Computed values

| compound | system | theory | result |
|---|---|---|---|
| second transition state for cleavage of the Si-N bond in the silicon nitride cluster model Si(OH)3-NHSi(OH)3 by aqueous H2F3⁻ | 3 further explicit waters, etchant at 1 mol/L, associative path; at this point: Si-N breaks and H transfer | ωB97M-V/SMD//B3LYP-D4 | Wiberg bond index of the Si–N bond to the leaving group 0.10; IAO charge on the central Si atom 1.98 e; leaving N atom charge (IAO) -1.04 e |
| second transition state for cleavage of the Si-N bond in the silicon nitride cluster model SiF3-N(SiH3)2 by aqueous HF2⁻ | no further explicit waters, etchant at 1 mol/L, associative path; at this point: Si-F forms and H transfer | ωB97M-V/SMD//B3LYP-D4 | Wiberg bond index of the Si–N bond to the leaving group 0.52; IAO charge on the central Si atom 2.01 e; leaving N atom charge (IAO) -1.19 e; Wiberg bond index of the forming Si–F bond 0.12 |
| fifth transition state in the aqueous cleavage of the Si-N bond of Si(OSiH3)2(NH2)-NHSiH3 (a cluster model of silicon oxynitride) by water (helped by NH3) | 3 further explicit waters, etchant at 1 mol/L, associative path; at this point: Si-N breaks | ωB97M-V/SMD//B3LYP-D4 | Wiberg bond index of the Si–N bond to the leaving group 0.25; IAO charge on the central Si atom 1.82 e; leaving N atom charge (IAO) -0.95 e |
| fifth transition state in the aqueous cleavage of the Si-N bond of Si(NH2)2(OH)-NHSiH3 (a cluster model of silicon nitride) by HF | 6 further explicit waters, etchant at 1 mol/L, associative path; at this point: H transfer | ωB97M-V/SMD//B3LYP-D4 | Wiberg bond index of the Si–N bond to the leaving group 0.52; IAO charge on the central Si atom 1.80 e; leaving N atom charge (IAO) -1.03 e |
| the third transition state in the aqueous cleavage of the Si-N bond of Si(NHSiH3)2(NH2)-NH2 (a cluster model of silicon nitride) by HO2⁻ (keeping its O-O bond) | 3 further explicit waters, etchant at 1 mol/L, associative path; at this point: Si-N breaks | ωB97M-V/SMD//B3LYP-D4 | Wiberg bond index of the Si–N bond to the leaving group 0.19; IAO charge on the central Si atom 1.74 e; leaving N atom charge (IAO) -0.81 e |
| IM2 along the aqueous-phase pathway for Si–N bond breaking by the HF2⁻ anion in the Si(OH)3-NHSiH3 cluster model of silicon nitride | 4 further explicit waters, etchant at 1 mol/L, associative path; at this point: adduct | ωB97M-V/SMD//B3LYP-D4 | Wiberg bond index of the Si–N bond to the leaving group 0.41; IAO charge on the central Si atom 1.89 e; leaving N atom charge (IAO) -0.95 e; Wiberg bond order of the new Si–F bond 0.51 |
| SiF3-NHSiH3 cluster model of silicon nitride at the third transition state of Si–N cleavage by OH⁻(aq) | 4 further explicit waters, etchant at 1 mol/L, associative path; at this point: H transfer | ωB97M-V/SMD//B3LYP-D4 | Wiberg bond index of the Si–N bond to the leaving group 0.41; IAO charge on the central Si atom 1.96 e; leaving N atom charge (IAO) -0.96 e |
| fourth intermediate in the aqueous cleavage of the Si-N bond of Si(CH3)(NH2)2-NHSiH3 (a cluster model of SiCN) by HF2⁻ with NH4⁺ | 3 further explicit waters, etchant at 1 mol/L, its parts already together, associative path; at this point: adduct | ωB97M-V/SMD//B3LYP-D4 | Wiberg bond index of the Si–N bond to the leaving group 0.45; IAO charge on the central Si atom 1.74 e; leaving N atom charge (IAO) -0.95 e |
| third transition state in the aqueous cleavage of the Si-N bond of Si(NH2)2(OH)-NH2 (a cluster model of silicon nitride) by HF with H3PO4 | 3 further explicit waters, etchant at 1 mol/L, its parts already together, associative path; at this point: H transfer | ωB97M-V/SMD//B3LYP-D4 | Wiberg bond index of the Si–N bond to the leaving group 0.50; IAO charge on the central Si atom 1.88 e; leaving N atom charge (IAO) -0.78 e |
| third intermediate in the aqueous cleavage of the Si-N bond of SiF3-N(SiH3)2 (a cluster model of silicon nitride) by F⁻ | 4 further explicit waters, etchant at 1 mol/L, associative path; at this point: adduct | ωB97M-V/SMD//B3LYP-D4 | Wiberg bond index of the Si–N bond to the leaving group 0.38; IAO charge on the central Si atom 1.95 e; leaving N atom charge (IAO) -1.10 e; Wiberg bond order of the new Si–O bond 0.58 |
| fourth transition state in the aqueous cleavage of the Si-N bond of SiF2-NH in the ring SiF2NH(SiH2NH)3 (a cluster model of silicon nitride) by HF2⁻ | 3 further explicit waters, etchant at 1 mol/L, associative path; at this point: Si-N breaks and H transfer | ωB97M-V/SMD//B3LYP-D4 | Wiberg bond index of the Si–N bond to the leaving group 0.12; IAO charge on the central Si atom 1.93 e; leaving N atom charge (IAO) -0.99 e |
| the second transition state in the aqueous cleavage of the Si-N bond of Si(NH2)F2-N(SiH3)2 (a cluster model of silicon nitride) by HF with HCl | 3 further explicit waters, etchant at 1 mol/L, its parts already together, associative path; at this point: Si-O forms and H transfer | ωB97M-V/SMD//B3LYP-D4 | Wiberg bond index of the Si–N bond to the leaving group 0.66; IAO charge on the central Si atom 1.90 e; leaving N atom charge (IAO) -1.33 e; Wiberg bond index of the forming Si–O bond 0.28 |
| first intermediate in the aqueous cleavage of the Si-N bond of Si(NH2)(OH)2-NHSiH3 (a cluster model of silicon nitride) by HF with HCl | 3 further explicit waters, etchant at 1 mol/L, its parts already together, associative path; at this point: adduct | ωB97M-V/SMD//B3LYP-D4 | Wiberg bond index of the Si–N bond to the leaving group 0.78; IAO charge on the central Si atom 1.85 e; leaving N atom charge (IAO) -1.19 e; Wiberg bond order of the new Si–F bond 0.50 |
| third intermediate in the aqueous cleavage of the Si-N bond of SiF2-NH in the ring SiF2NH(SiH2NH)3 (a cluster model of silicon nitride) by F⁻ | 3 further explicit waters, etchant at 1 mol/L, associative path; at this point: adduct | ωB97M-V/SMD//B3LYP-D4 | Wiberg bond index of the Si–N bond to the leaving group 0.54; IAO charge on the central Si atom 1.88 e; leaving N atom charge (IAO) -0.99 e; Wiberg bond order of the new Si–O bond 0.74 |
| fifth intermediate in the aqueous cleavage of the Si-N bond of Si(NH2)F2-N(SiH3)2 (a cluster model of silicon nitride) by water (helped by NH3) | 3 further explicit waters, etchant at 1 mol/L, associative path; at this point: adduct | ωB97M-V/SMD//B3LYP-D4 | Wiberg bond index of the Si–N bond to the leaving group 0.58; IAO charge on the central Si atom 1.83 e; leaving N atom charge (IAO) -1.32 e |
| second transition state in the aqueous cleavage of the Si-N bond of Si(OPO(OH)2)(OH)2-NHSiH3 (a cluster model of nitride in phosphoric acid) by water (helped by NH3) | 3 further explicit waters, etchant at 1 mol/L, associative path; at this point: Si-N breaks | ωB97M-V/SMD//B3LYP-D4 | Wiberg bond index of the Si–N bond to the leaving group 0.13; IAO charge on the central Si atom 1.90 e; leaving N atom charge (IAO) -1.00 e |
| the intermediate in the aqueous cleavage of the Si-N bond of Si(OH)3-N(CH3)SiH3 (a cluster model of SiCN) by H3PO4 | 3 further explicit waters, etchant at 1 mol/L, associative path; at this point: adduct | ωB97M-V/SMD//B3LYP-D4 | Wiberg bond index of the Si–N bond to the leaving group 0.38; IAO charge on the central Si atom 1.85 e; leaving N atom charge (IAO) -0.79 e |
| second transition state in the aqueous cleavage of the Si-N bond of Si(NHSiH3)(OH)2-NHSiH3 (a cluster model of silicon nitride) by F⁻ with NH4⁺ | 3 further explicit waters, etchant at 1 mol/L, its parts already together, associative path; at this point: H transfer | ωB97M-V/SMD//B3LYP-D4 | Wiberg bond index of the Si–N bond to the leaving group 0.52; IAO charge on the central Si atom 1.82 e; leaving N atom charge (IAO) -1.07 e |
| first intermediate in the aqueous cleavage of the Si-N bond of Si(OSiH3)2(NH2)-NHSiH3 (a cluster model of silicon oxynitride) by HF2⁻ with NH4⁺ | 3 further explicit waters, etchant at 1 mol/L, its parts already together, associative path; at this point: adduct | ωB97M-V/SMD//B3LYP-D4 | Wiberg bond index of the Si–N bond to the leaving group 0.76; IAO charge on the central Si atom 1.83 e; leaving N atom charge (IAO) -1.18 e; Wiberg bond order of the new Si–F bond 0.46 |
| second transition state for cleavage of the Si-N bond in the silicon nitride cluster model Si(OH)3-NHSiH3 by aqueous HF2⁻ | 1 further explicit water, etchant at 1 mol/L, associative path; at this point: 2 H transfers | ωB97M-V/SMD//B3LYP-D4 | Wiberg bond index of the Si–N bond to the leaving group 0.57; IAO charge on the central Si atom 1.88 e; leaving N atom charge (IAO) -1.08 e |
| second intermediate in the aqueous cleavage of the Si-N bond of Si(NHSiH3)2(NH2)-NH2 (a cluster model of silicon nitride) by F⁻ with NH4⁺ | 3 further explicit waters, etchant at 1 mol/L, its parts already together, associative path; at this point: adduct | ωB97M-V/SMD//B3LYP-D4 | Wiberg bond index of the Si–N bond to the leaving group 0.43; IAO charge on the central Si atom 1.76 e; leaving N atom charge (IAO) -0.77 e; Wiberg bond order of the new Si–F bond 0.45 |
| transition state 1 of the aqueous Si(NH2)3-NH2 + H3PO4 reaction (Si-N cleavage, silicon nitride cluster model) | 1 further explicit water, etchant at 1 mol/L, associative path; at this point: Si-O forms and H transfer | ωB97M-V/SMD//B3LYP-D4 | Wiberg bond index of the Si–N bond to the leaving group 0.54; IAO charge on the central Si atom 1.79 e; leaving N atom charge (IAO) -0.78 e; Wiberg bond index of the forming Si–O bond 0.04 |
| the fourth intermediate in the aqueous cleavage of the Si-N bond of Si(NH2)2(OH)-NHSiH3 (a cluster model of silicon nitride) by H3PO4 | 3 further explicit waters, etchant at 1 mol/L, associative path; at this point: adduct | ωB97M-V/SMD//B3LYP-D4 | Wiberg bond index of the Si–N bond to the leaving group 0.47; IAO charge on the central Si atom 1.75 e; leaving N atom charge (IAO) -0.94 e |
| third transition state in the aqueous cleavage of the Si-N bond of Si(NH2)F2-NHSiH3 (a cluster model of silicon nitride) by HO2⁻ (keeping its O-O bond) | 3 further explicit waters, etchant at 1 mol/L, associative path; at this point: Si-O forms and 2 H transfers | ωB97M-V/SMD//B3LYP-D4 | Wiberg bond index of the Si–N bond to the leaving group 0.67; IAO charge on the central Si atom 1.84 e; leaving N atom charge (IAO) -1.18 e; Wiberg bond index of the forming Si–O bond 0.35 |
| the third intermediate in the aqueous cleavage of the Si-N bond of Si(NHSiH3)(NH2)2-NHSiH3 (a cluster model of silicon nitride) by water (helped by NH3) | 3 further explicit waters, etchant at 1 mol/L, associative path; at this point: adduct | ωB97M-V/SMD//B3LYP-D4 | Wiberg bond index of the Si–N bond to the leaving group 0.39; IAO charge on the central Si atom 1.71 e; leaving N atom charge (IAO) -0.95 e; Wiberg bond order of the new Si–O bond 0.92 |
| the second transition state in the aqueous cleavage of the Si-N bond of Si(NH2)F2-NHSiH3 (a cluster model of silicon nitride) by HF with H3PO4 | 3 further explicit waters, etchant at 1 mol/L, its parts already together, associative path; at this point: Si-F forms and 2 H transfers | ωB97M-V/SMD//B3LYP-D4 | Wiberg bond index of the Si–N bond to the leaving group 0.68; IAO charge on the central Si atom 1.89 e; leaving N atom charge (IAO) -1.18 e; Wiberg bond index of the forming Si–F bond 0.17 |
| fifth transition state in the aqueous cleavage of the Si-N bond of Si(NHSiH3)(NH2)2-NHSiH3 (a cluster model of silicon nitride) by H2F3⁻ | 3 further explicit waters, etchant at 1 mol/L, associative path; at this point: H transfer | ωB97M-V/SMD//B3LYP-D4 | Wiberg bond index of the Si–N bond to the leaving group 0.46; IAO charge on the central Si atom 1.79 e; leaving N atom charge (IAO) -0.95 e |
| TS3, H3PO4-assisted Si-N hydrolysis of Si(OH)3-NHSi(CH3)3 (SiCN cluster), aq. | 3 further explicit waters, etchant at 1 mol/L, associative path; at this point: Si-N breaks | ωB97M-V/SMD//B3LYP-D4 | Wiberg bond index of the Si–N bond to the leaving group 0.15; IAO charge on the central Si atom 1.91 e; leaving N atom charge (IAO) -0.98 e |
| the sixth intermediate in the aqueous cleavage of the Si-N bond of Si(NH2)2-NH in the ring Si(NH2)2NH(SiH2NH)3 (a cluster model of silicon nitride) by water (helped by H3PO4) | 3 further explicit waters, etchant at 1 mol/L, associative path; at this point: adduct | ωB97M-V/SMD//B3LYP-D4 | Wiberg bond index of the Si–N bond to the leaving group 0.55; IAO charge on the central Si atom 1.74 e; leaving N atom charge (IAO) -0.97 e; Wiberg bond order of the new Si–O bond 0.80 |
| first transition state in the aqueous cleavage of the Si-N bond of Si(OSi(OH)3)(OH)2-NHSiH3 (a cluster model of nitride with silica on it) by two HF | 3 further explicit waters, etchant at 1 mol/L, its parts already together, associative path; at this point: Si-F forms and H transfer | ωB97M-V/SMD//B3LYP-D4 | Wiberg bond index of the Si–N bond to the leaving group 0.55; IAO charge on the central Si atom 1.90 e; leaving N atom charge (IAO) -0.97 e; Wiberg bond index of the forming Si–F bond 0.16 |
| intermediate in aqueous HF cleavage of the Si-N bond of SiF3-NHSiH3, a Si3N4 cluster model | no further explicit waters, etchant at 1 mol/L, associative path; at this point: adduct | ωB97M-V/SMD//B3LYP-D4 | Wiberg bond index of the Si–N bond to the leaving group 0.46; IAO charge on the central Si atom 2.08 e; leaving N atom charge (IAO) -0.95 e |
| TS2 of Si-N bond cleavage in the SiCN model cluster SiF3-NHCH3 under aqueous acid hydrolysis with H3O⁺ | 3 further explicit waters, etchant at 1 mol/L, associative path; at this point: H transfer | ωB97M-V/SMD//B3LYP-D4 | Wiberg bond index of the Si–N bond to the leaving group 0.48; IAO charge on the central Si atom 2.04 e; leaving N atom charge (IAO) -0.62 e |